First-principles data

## InAsS (space group P21/m), (001) surface, ending in S over In
r²SCAN+rVV10 results
γ$_{surf}$: 0.6 J/m^2

## α-sodium hexafluoroarsenate (10$\bar{1}$4), F termination above F
r²SCAN results
γ$_{surf}$: 0.2 J/m^2

## manganese gallium selenide (MnGaSe$_3$) (space group Pnma, #62), (102)-oriented surface, Se termination above Se
r²SCAN results
γ$_{surf}$: 0.2 J/m^2

## yttrium palladium phosphide (Y$_3$Pd$_{20}$P$_6$) (space group Fm$\bar{3}$m, #225), (110)-oriented surface, Pd termination above Pd$_2$P$_2$, 4 Pd and Y$_3$Pd$_6$P$_2$
r²SCAN results
γ$_{surf}$: 1.4 J/m^2

## CuAgZn$_2$ intermetallic (space group P4/mmm, #123), (100)-oriented surface, half a plane of Zn termination above CuAg
r²SCAN results
γ$_{surf}$: 1.4 J/m^2

## bismuth gold oxide (Bi$_3$AuO$_6$) (space group P2/m, #10), (110)-oriented surface, O termination above O and O
r²SCAN results
γ$_{surf}$: 0.4 J/m^2

## silver gold fluoride (Ag$_3$AuF$_8$) (space group C222, #21), (011)-oriented surface, F termination above 3 F
r²SCAN results
γ$_{surf}$: 0.4 J/m^2

## KNaGeO3 (space group Pna21), (010) surface, ending in K over O
r²SCAN results
γ$_{surf}$: 0.5 J/m^2